Simulation summary

Task: estimate the r2SCAN meta-GGA result for orthorhombic Zr<sub>2</sub>Fe<sub>2</sub>GeSi (Pmc2<sub>1</sub>).
Answer: shear modulus G 89 GPa and Young's modulus 221 GPa

Task: estimate the r2SCAN meta-GGA result for trigonal Ni<sub>2</sub>Rh<sub>3</sub>Pt<sub>10</sub>Ag<sub>3</sub> (P-3m1).
Answer: shear modulus G 73 GPa and Young's modulus 196 GPa

Task: estimate the r2SCAN+U result for monoclinic CaV<sub>2</sub>O<sub>4</sub> (P2<sub>1</sub>/c).
Answer: shear modulus G 101 GPa and Young's modulus 257 GPa

Q: What does r2SCAN+rVV10 give for rhombohedral NiNb<sub>3</sub>F<sub>18</sub> (R32)?
A: The shear modulus G is 18 GPa and the Young's modulus is 45 GPa.

Q: What does r2SCAN meta-GGA give for rhombohedral Cu<sub>3</sub>O<sub>2</sub> (R-3m)?
A: The shear modulus G is 12 GPa and the Young's modulus is 35 GPa.

Task: estimate the DFT-LDA result for tetragonal Ta<sub>3</sub>WSi<sub>4</sub>As<sub>4</sub> (P4mm).
Answer: shear modulus G 121 GPa and Young's modulus 299 GPa

Q: What does r2SCAN meta-GGA give for cubic Zr<sub>3</sub>InC (Pm-3m)?
A: The shear modulus G is 80.3 GPa and the Young's modulus is 202 GPa.

Task: estimate the r2SCAN meta-GGA result for cubic LiMgPt<sub>2</sub> (Fm-3m).
Answer: shear modulus G 46 GPa and Young's modulus 124 GPa

Q: What does r2SCAN meta-GGA give for tetragonal Ba<sub>2</sub>CaZrH<sub>2</sub>O<sub>4</sub> (P4/mmm)?
A: The shear modulus G is 61 GPa and the Young's modulus is 151 GPa.

Q: What does r2SCAN+rVV10 give for triclinic K<sub>5</sub>As<sub>4</sub> (P1)?
A: The shear modulus G is 7 GPa and the Young's modulus is 17 GPa.

Q: What does r2SCAN meta-GGA give for Rh8Zn6Te (P4/mmm)?
A: The shear modulus G is 77 GPa and the Young's modulus is 204 GPa.

Task: estimate the r2SCAN meta-GGA result for orthorhombic Ba<sub>2</sub>TaNbC<sub>2</sub>N<sub>2</sub> (Pmma).
Answer: shear modulus G 41 GPa and Young's modulus 111 GPa

Q: What does r2SCAN meta-GGA give for monoclinic Be<sub>2</sub>GaAl<sub>3</sub>O<sub>8</sub> (P2<sub>1</sub>/c)?
A: The shear modulus G is 151 GPa and the Young's modulus is 372 GPa.

Q: What does r2SCAN+rVV10 give for monoclinic Cs<sub>4</sub>Ni<sub>2</sub>Te<sub>5</sub>S (C2)?
A: The shear modulus G is 6 GPa and the Young's modulus is 16 GPa.

Q: What does r2SCAN meta-GGA give for monoclinic Hf<sub>2</sub>TiO<sub>6</sub> (P2<sub>1</sub>/c)?
A: The shear modulus G is 82 GPa and the Young's modulus is 216 GPa.

Q: What does r2SCAN meta-GGA give for hexagonal Ge<sub>2</sub>Ta<sub>4</sub>N<sub>3</sub> (P-6m2)?
A: The shear modulus G is 113 GPa and the Young's modulus is 291 GPa.

Q: What does r2SCAN meta-GGA give for ScAlTe (P4/nmm)?
A: The shear modulus G is 30 GPa and the Young's modulus is 78 GPa.

Task: estimate the r2SCAN+rVV10 result for NaBa3PS3Br4 (P63).
Answer: shear modulus G 4 GPa and Young's modulus 12 GPa

Task: estimate the r2SCAN meta-GGA result for monoclinic HfZrI<sub>8</sub> (P2).
Answer: shear modulus G 4 GPa and Young's modulus 10 GPa

Q: What does r2SCAN meta-GGA give for orthorhombic YCuMgS<sub>3</sub> (Pnma)?
A: The shear modulus G is 34 GPa and the Young's modulus is 89 GPa.

Q: What does r2SCAN meta-GGA give for orthorhombic Ca<sub>2</sub>CdO<sub>3</sub> (Fddd)?
A: The shear modulus G is 67 GPa and the Young's modulus is 171 GPa.

Task: estimate the r2SCAN meta-GGA result for tetragonal YPaAs<sub>3</sub> (P4/nmm).
Answer: shear modulus G 59 GPa and Young's modulus 147 GPa

Task: estimate the r2SCAN+rVV10 result for monoclinic In<sub>3</sub>Al<sub>7</sub>Sb<sub>10</sub> (Cm).
Answer: shear modulus G 28 GPa and Young's modulus 73 GPa

Q: What does r2SCAN meta-GGA give for trigonal CsZr<sub>3</sub>Ta<sub>6</sub>N<sub>12</sub> (P-31m)?
A: The shear modulus G is 45 GPa and the Young's modulus is 117 GPa.